Computed values

GGA-PBEsol predicts that the step running along the [1-11] direction on the (110) facet of Mo (#229) (unreconstructed, one layer high, from the vicinal (3 2 -1) surface with terraces 6.4 Å wide) (remark: such dipoles came out smaller than the few measured ones) has a step dipole moment per period (positive if it lowers the work function) of 0.180 D. LDA on rescaled PBEsol geometries predicts that the close-packed B-type step (triangular microfacet) on the (111) surface of NiSi2 (nickel silicide) (fluorite structure, unreconstructed, terrace ending in a whole Si-Ni-Si layer, one layer high, from the vicinal (110) surface with terraces 4.4 Å wide, second lowest-energy edge termination in PBEsol at midway chemical potentials, whose least coordinated atom is Ni with 4 neighbours, with 1 fewer Si atom per period than the crystal and its terraces would have) (remark: rough, as it depends on the slab's thickness; such dipoles came out smaller than the few measured ones) has a step dipole moment per period (positive if it lowers the work function) of -0.088 D.